We ran PET-MAD-S 1.6 (machine-learned potential) on InGa2P2As (Cm) and found that its E_f is -0.44 eV per atom.
We ran PET-MAD-S 1.6 (machine-learned potential) on Y₃PbC (Pm-3m) and found that its E_f is -0.75 eV per atom.
When WTaC₂ (P4/mmm) is calculated with MACE-MPA-0 (machine-learned potential), the E_f is -0.20 eV per atom.
We ran DFT (r2SCAN) on ScAl₂B₅N₈ (Cm) and found that its E_f is -1.02 eV per atom.
We ran r2SCAN+D4 on Hg3SeTe2 (C222) (remark: doubtful: it includes the strain energy of another functional's geometry) and found that its E_f is -0.19 eV per atom.
We ran optB88-vdW on SiAl₅ (C2/m) (remark: doubtful: it includes the strain energy of another functional's geometry) and found that its E_f is 0.10 eV per atom.
When GaB5N5As (P3m1) is calculated with MACE-MPA-0 (machine-learned potential) (remark: doubtful: it includes the strain energy of another functional's geometry), the E_f is -0.36 eV per atom.
When YInN₂ (P4/nmm) is calculated with PET-OMAD-S (machine-learned potential), the E_f is -0.87 eV per atom.
When CdSiN₂ (R3m) is calculated with vdW-DF-C09, the E_f is -0.40 eV per atom.
When Zn₃SeTe₂ (C222) is calculated with TPSS (remark: doubtful: it includes the strain energy of another functional's geometry), the E_f is -0.36 eV per atom.
We ran DFT-PBE on ScTaBi₂Cl₂ (P2/m) (remark: doubtful: it includes the strain energy of another functional's geometry) and found that its E_f is -0.52 eV per atom.
When MnTaC₂ (Amm2) is calculated with DFT-PBE (remark: doubtful: it includes the strain energy of another functional's geometry), the E_f is 0.47 eV per atom.
When ScGeSbTe₄ (I-4m2) is calculated with rev-vdW-DF2 (remark: doubtful: it includes the strain energy of another functional's geometry), the E_f is -0.36 eV per atom.
When Sr₂Sn₂As₃Cl₃ (Cm) is calculated with rev-vdW-DF2, the E_f is -1.12 eV per atom.
We ran PBE+U on EuCo₄C₄ (P4₂/nmc) and found that its E_f is 0.33 eV per atom.
When ZnAl₂SiN₄ (Pm) is calculated with DFT-PBE (remark: doubtful: it includes the strain energy of another functional's geometry), the E_f is -0.96 eV per atom.
When In4Se3S (P-3m1) (P-3m1 order with 17% unlike pairs) is calculated with PBE+D3(BJ), the E_f is -0.51 eV per atom.
When Sn₂SiGe₃ (Cm) is calculated with DFT (r2SCAN) (remark: doubtful: it includes the strain energy of another functional's geometry), the E_f is 0.07 eV per atom.
We ran DFT (r2SCAN) on Ga₂AsI (P3m1) (remark: doubtful: it includes the strain energy of another functional's geometry) and found that its E_f is -0.18 eV per atom.
We ran DFT (r2SCAN) on GeZrO₄ (R-3m) (remark: doubtful: it includes the strain energy of another functional's geometry) and found that its E_f is -2.37 eV per atom.
When Y2Pt8GaAl (Cmmm) is calculated with DFT-PBE (remark: doubtful: it includes the strain energy of another functional's geometry), the E_f is -0.91 eV per atom.
We ran MACE-MPA-0 (machine-learned potential) on CoAgRu₂ (P6/mmm) and found that its E_f is 1.15 eV per atom.
We ran MS2 on NiAs-type vanadium phosphide (remark: doubtful: it includes the strain energy of another functional's geometry) and found that its E_f is -0.79 eV per atom. In experiments on it, the formation enthalpy is -1.322 eV/atom (298 K).
We ran DFT-PBEsol on ordered Ta₀.₂₅Nb₀.₇₅As₀.₅P₀.₅ (Pmm2) and found that its E_f is -0.89 eV per atom.
When TiPtNi₂Si₄ (Pm) is calculated with DFT-PBEsol, the E_f is -0.55 eV per atom.
We ran SevenNet-0 (machine-learned potential) on KAuH₂O₂ (Pm) and found that its E_f is -0.83 eV per atom.
We ran DFT-PBEsol on MoNbAl₆ (C2/m) (remark: doubtful: it includes the strain energy of another functional's geometry) and found that its E_f is -0.34 eV per atom.
We ran DFT-PBE on In5AlP6 (Pm) and found that its E_f is -0.29 eV per atom.
When epsilon-HfH2 (I4/mmm) is calculated with rev-vdW-DF2, the E_f is -0.51 eV per atom. When it is measured, the formation enthalpy is -132.7 kJ/mol.
We ran DFT (LDA) on Na4HgP2 (R-3m) (remark: doubtful: it includes the strain energy of another functional's geometry) and found that its E_f is -0.36 eV per atom.
When Hf₄NbN₅ (R-3m) is calculated with DFT-PBE (remark: doubtful: it includes the strain energy of another functional's geometry), the E_f is -1.51 eV per atom.
When PbCuPF (P4/mmm) is calculated with SCAN (remark: doubtful: it includes the strain energy of another functional's geometry), the E_f is -0.62 eV per atom.